Calculated properties

| crystal | system | functional | remark | result |
|---|---|---|---|---|
| gas-phase reaction Si(NHEt)(OMe)3 → SiH(OMe)3 + HN=CHMe | - | ωB97M(2)//PBE0-D3(BJ) | not checked against measurements | enthalpy of activation at 298 K (one step) 317.9 kJ mol⁻¹ |
| the gas-phase silylation InCl3 + SiH2Cl2 → In(SiHCl2)Cl2 + HCl | - | PBE0-D3(BJ)//ωB97X-D3(BJ) | not checked against measurements | enthalpy barrier at 298 K with respect to the free reactants on the singlet potential energy surface 130.0 kJ mol⁻¹ |
| gas-phase reaction MoHCl3(NCMe)2 → MoCl2(NCMe)2 + HCl | NCMe: acetonitrile | CCSD(T)//PBE0-D3(BJ) | not checked against measurements; the products need a change of spin | enthalpy of activation at 298 K (one step) 149.4 kJ mol⁻¹ |
| gas-phase reaction W(NMe2)6 → WH(NMe2)5 + MeN=CH2 | - | ωB97M(2)//PBE0-D3(BJ) | not checked against measurements | enthalpy of activation at 298 K (one step) 264.1 kJ mol⁻¹ |
| gas-phase reaction MoHBr3 → MoBr2 + HBr | - | CCSD(T)//ωB97M-V | not checked against measurements; the program warned about an electronic state; the products need a change of spin | enthalpy of activation at 298 K (one step) 270.0 kJ mol⁻¹ |
| the gas-phase reaction Al(iPr-amd)(CH3)2 → Al(CH3CH(CH3)NC(CH2)NCH(CH3)CH3)(CH3) + CH4 | iPr-amd: N,N'-diisopropylacetamidinate | ωB97M(2)//PBE0-D3(BJ) | the same calculation in ωB97M-V missed its lab check on main-group barriers | activation enthalpy at 298 K (one step) 257.5 kJ mol⁻¹ |
| the gas-phase reaction SiH2(NEt2)2 + H2O → SiH2(NEt2)(OH) + HNEt2 | - | r2SCAN-D4//PBE0-D3(BJ) | not checked against measurements; the barrier from the reactants' complex may be much higher | one-step activation enthalpy at 298 K relative to the separated reactants 47.8 kJ mol⁻¹ |
| the gas-phase reaction In(NEt2)3 + H2O → In(NEt2)2(OH) + HNEt2 | - | ωB97M(2)//PBE0-D3(BJ) | not checked against measurements; the saddle lies below the separated products; the reactants first form a complex; the barrier from the reactants' complex may be much higher | one-step activation enthalpy at 298 K relative to the separated reactants -50.5 kJ mol⁻¹ |
| the gas-phase reaction In(OtBu) → In(OH) + Me2C=CH2 | - | ωB97M-V//PBE0-D3(BJ) | not checked against measurements | enthalpy of activation at 298 K (one step) 257.5 kJ mol⁻¹; Δ‡G (one step, 298 K, 1 bar) 255 kJ mol⁻¹; Δ‡G (one step, 500 K, 1 bar) 253 kJ mol⁻¹; Δ‡G (one step, 700 K, 1 bar) 251 kJ mol⁻¹ |
| gas-phase reaction SiH3N(CH3)2 + CH3OH → SiH3OCH3 + HN(CH3)2 | - | PBE0-D3(BJ)//ωB97X-D3(BJ) | the same calculation in ωB97M-V missed its lab check on activation energies | enthalpy barrier at 298 K with respect to the free reactants on the singlet potential energy surface 43.9 kJ mol⁻¹ |
| the gas-phase addition WO2Cl2 + Si2H6 → WO(SiH3O)(SiH3)Cl2 | - | PBE0-D3(BJ)//ωB97X-D3(BJ) | not checked against measurements | enthalpy barrier at 298 K with respect to the free reactants on the singlet potential energy surface 103.7 kJ mol⁻¹ |
| gas-phase reaction Nb(NtBu)(NEt2)3 + H2O → Nb(NtBu)(NEt2)2(OH) + HNEt2 | - | r2SCAN-D4//PBE0-D3(BJ) | not checked against measurements; the reactants first form a complex; the barrier from the reactants' complex may be much higher | one-step activation enthalpy at 298 K relative to the separated reactants -17.2 kJ mol⁻¹ |
| gas-phase reaction Al(CH3)3 + Si(NH2)(OSiH3)3 → Al(NHSi(OSiH3)3)(CH3)2 + CH4 | second reactant: a molecular model of an amino group on oxide; surface modeled: silicon oxynitride | PBE0-D3(BJ)//ωB97X-D3(BJ) | not checked against measurements | enthalpy barrier at 298 K with respect to the free reactants on the singlet potential energy surface -9.3 kJ mol⁻¹ |
| gas-phase reaction SiMe3(NMe2) + H2O → SiMe2(NMe2)(OH) + CH4 | - | ωB97M-V//PBE0-D3(BJ) | not checked against measurements; the barrier from the reactants' complex may be much higher | one-step activation enthalpy at 298 K relative to the separated reactants 180.4 kJ mol⁻¹; single-step activation free energy from separated reactants at 298 K and 1 bar 232 kJ mol⁻¹; single-step activation free energy from separated reactants at 500 K and 1 bar 266 kJ mol⁻¹; single-step activation free energy from separated reactants at 700 K and 1 bar 299 kJ mol⁻¹ |
| gas-phase protolysis MoH2Cp2 + HCl → MoHCp2Cl + H2 | - | ωB97M-V//ωB97X-D3(BJ) | this method missed its lab check on activation energies | enthalpy barrier at 298 K with respect to the free reactants on the singlet potential energy surface 103.4 kJ mol⁻¹ |
| gas-phase reaction Si(NMe2)4 + HF → SiF(NMe2)3 + HNMe2 | - | r2SCAN-D4//PBE0-D3(BJ) | not checked against measurements; the barrier from the reactants' complex may be much higher | one-step activation enthalpy at 298 K relative to the separated reactants 22.3 kJ mol⁻¹ |
| gas-phase abstraction Pt(MeCp)(CH3)3 + CH3 → Pt(cyclo[C(CH2)CHCHCHCH])(CH3)3 + CH4 | - | PW6B95-D3(BJ)//ωB97X-D3(BJ) | the same calculation in ωB97M-V missed its lab check on activation energies | enthalpy barrier at 298 K with respect to the free reactants on the doublet potential energy surface 30.9 kJ mol⁻¹ |
| gas-phase reaction Al(CH3CH(CH2)CH3)2(hfac) → Al(CH3CH(CH2)CH3)(hfac)(CH3) + CH3CHCH2 | hfac: hexafluoroacetylacetonate | ωB97M-V//PBE0-D3(BJ) | this method missed its lab check on main-group barriers | activation enthalpy at 298 K (one step) 226.4 kJ mol⁻¹ |
| gas-phase reaction BH2N(C(CH3)(NCH(CH3)2))(CH(CH3)2) → CH3CH(CH3)NC(CH3)NC(CH3)CH3 + BH3 | - | r2SCAN-D4//PBE0-D3(BJ) | the same calculation in ωB97M-V missed its lab check on main-group barriers; the saddle lies below the separated products | activation enthalpy at 298 K (one step) 103.1 kJ mol⁻¹ |
| gas-phase reaction MoHCl4 → MoCl3 + HCl | - | PBE0-D3(BJ) | not checked against measurements; the products need a change of spin | enthalpy of activation at 298 K (one step) 100.5 kJ mol⁻¹; entropy change from reactants to transition state at 298 K and 1 bar, one step 21 J/(mol K) |
| the gas-phase protolysis Rh(CH2CHCH2)3 + CH3CH(CH3)OH → Rh(CH3CH(CH3)O)(CH2CHCH2)2 + CH3CHCH2 | - | r2SCAN-D4//ωB97X-D3(BJ) | the same calculation in ωB97M-V missed its lab check on activation energies; the saddle lies below the separated products | enthalpy barrier at 298 K with respect to the free reactants on the singlet potential energy surface 30.8 kJ mol⁻¹ |
| oxidative addition Ru(CO)3(g) + CH3OH(g) → RuH(CH3O)(CO)3(g) | - | CCSD(T)//ωB97X-D3(BJ) | the same calculation in ωB97M-V missed its lab check on activation energies; its basis overbinds saddles with such heavy atoms, so the barrier is probably too low | enthalpy barrier at 298 K with respect to the free reactants on the singlet potential energy surface -23.1 kJ mol⁻¹ |
| the gas-phase silylation NbCl5 + SiH4 → Nb(SiH3)Cl4 + HCl | - | ωB97M-V//ωB97X-D3(BJ) | not checked against measurements | enthalpy barrier at 298 K with respect to the free reactants on the singlet potential energy surface 122.6 kJ mol⁻¹ |
| the gas-phase reaction Ca(OEt)2 → Ca(OH)(OEt) + C2H4 | - | r2SCAN-D4//PBE0-D3(BJ) | not checked against measurements | enthalpy of activation at 298 K (one step) 254.7 kJ mol⁻¹ |